{"compound": "cubic CrAl", "space_group": "Fd3̄m, no. 227", "method": "optB88-vdW", "maximum site-projected spin moment [μB]": 1.875}
{"compound": "tetragonal TiAu₂Al", "space_group": "P4/mmm, no. 123", "system": "(110) facet, 6.5 Å film", "method": "PBEsol+SOC", "maximum site-projected spin moment [μB]": 0.807, "largest single-atom μ_orb (magnitude) [μB]": 0.034}
{"compound": "triclinic Sc₂ZnVO₆", "space_group": "P1, no. 1", "method": "PBEsol", "maximum site-projected spin moment [μB]": 0.756}
{"compound": "VSn2PtS7Te", "space_group": "Cm", "method": "HSE03", "maximum site-projected spin moment [μB]": 1.832}
{"compound": "trigonal BaSrNiF₆", "space_group": "P3m1, no. 156", "method": "mBJ", "maximum site-projected spin moment [μB]": 1.846}
{"compound": "Cr₂TeO₆", "system": "(001)-oriented film, about 9 Å thick", "method": "HSE06", "maximum site-projected spin moment [μB]": 2.576}
{"compound": "Hf3Mn2Pd", "space_group": "P4/mmm", "system": "(110) surface, 9.0 Å film", "method": "BEEF-vdW", "remark": "doubtful: the cells may differ in a second way, such as a distortion that only some of them made, so their differences needn't come from the stated change", "maximum site-projected spin moment [μB]": 2.729}
{"compound": "NpSeO5", "space_group": "P21/m", "method": "EV93", "maximum site-projected spin moment [μB]": 1.140}
{"compound": "Ni2GeO4", "space_group": "Fd-3m", "method": "TASK", "maximum site-projected spin moment [μB]": 1.675, "expt.": "ordered moment = 2.2 μB (spinel, for Ni, neutron diffraction)"}
{"compound": "orthorhombic Mn₅PtNi₆", "space_group": "Pmmm, no. 47", "method": "HSE06", "maximum site-projected spin moment [μB]": 4.037}
{"compound": "tetragonal SrLaNiO₄", "space_group": "I4mm, no. 107", "system": "(100) facet, 7.6 Å film", "method": "HSE12", "maximum site-projected spin moment [μB]": 1.377}
{"compound": "cubic MgCo", "space_group": "Fd3̄m, no. 227", "system": "neutral point defect V_Mg, 24-atom cell", "method": "LDA", "maximum site-projected spin moment [μB]": 1.418}
{"compound": "triclinic copper(II) niobate", "space_group": "P1̄, no. 2", "method": "TM", "remark": "not the ground state", "maximum site-projected spin moment [μB]": 0.643}
{"compound": "orthorhombic Rb₂Co₂NiS₄", "space_group": "Fmmm, no. 69", "method": "HSE06", "maximum site-projected spin moment [μB]": 1.057}
{"compound": "rhombohedral Lu₆IrO₁₂", "space_group": "R3̄, no. 148", "method": "optB88-vdW", "maximum site-projected spin moment [μB]": 1.545}
{"compound": "perovskite ytterbium orthochromite", "method": "r2SCAN", "remark": "4f levels left out; 4f moments left out", "maximum site-projected spin moment [μB]": 2.816, "expt.": "ordered moment = 2.8 μB (for Cr, 4.2 K)"}
{"compound": "alpha-quartz SiO2", "space_group": "P3221", "system": "Re substituting for Si, 1 in 9", "method": "r2SCAN", "remark": "doubtful: differences from other cells or methods may come from unequal k-meshes, smearings or other settings", "maximum site-projected spin moment [μB]": 0.505}
{"compound": "monoclinic Ca₂CrTaO₆", "space_group": "C2/m, no. 12", "method": "WC", "remark": "not the ground state", "maximum site-projected spin moment [μB]": 2.603}
{"compound": "rhombohedral Sr₄HgPb₂", "space_group": "R3̄m, no. 166", "system": "point defect In_Pb, 1 in 8", "method": "r2SCAN0", "maximum site-projected spin moment [μB]": 0.161}
{"compound": "tetragonal dimanganese boride", "space_group": "I4/mcm, no. 140", "system": "point defect Fe_Mn, 1 in 16", "method": "PBEsol", "remark": "doubtful", "maximum site-projected spin moment [μB]": 0.468}
{"compound": "rhombohedral ErTlSe₂", "space_group": "R3̄m, no. 166", "system": "(112̄0) facet, 4.1 Å film", "method": "r2SCAN", "maximum site-projected spin moment [μB]": 2.961}
{"compound": "rhombohedral Fe₄CoGe₂", "space_group": "R3̄m, no. 166", "system": "neutral point defect Ge_Fe (next to 1 Co, 9 Fe and 4 Ge), 28-atom cell", "method": "HSEsol", "maximum site-projected spin moment [μB]": 3.038}
{"compound": "orthorhombic W₃ReS₄Se₄", "space_group": "Pmm2, no. 25", "method": "HSE06+D3(BJ)", "maximum site-projected spin moment [μB]": 0.674}
{"compound": "KNiIrCl6", "space_group": "P312", "method": "HLE16", "maximum site-projected spin moment [μB]": 1.374}
{"compound": "tetragonal CoPtNi₂Al₄", "space_group": "P4mm, no. 99", "system": "(110) facet, 4.1 Å film", "method": "PBEsol+SOC", "maximum site-projected spin moment [μB]": 1.242, "largest single-atom μ_orb (magnitude) [μB]": 0.115}
{"compound": "tetragonal MgMnSe₂", "space_group": "P4̄m2, no. 115", "method": "WC", "maximum site-projected spin moment [μB]": 4.225}
{"compound": "SrCrF4", "space_group": "I4/mcm", "method": "PBEsol", "maximum site-projected spin moment [μB]": 3.161}
{"compound": "monoclinic Mn₂Al₃Si₂", "space_group": "Cm, no. 8", "system": "(010) facet, 4.5 Å film", "method": "PBEsol", "remark": "doubtful", "maximum site-projected spin moment [μB]": 2.528}
{"compound": "RaMnTeO6", "space_group": "P312", "method": "mBEEF", "maximum site-projected spin moment [μB]": 2.800}
{"compound": "CoO8Cl2", "space_group": "R-3", "method": "HSE06", "maximum site-projected spin moment [μB]": 2.720}
{"compound": "rhombohedral RbRuCl₆", "space_group": "R3̄m, no. 166", "method": "r2SCAN+D3(BJ)-ATM", "maximum site-projected spin moment [μB]": 1.883}
{"compound": "triclinic Fe₄P₂O₁₁", "space_group": "P1̄, no. 2", "method": "TM", "remark": "not the ground state", "maximum site-projected spin moment [μB]": 4.064}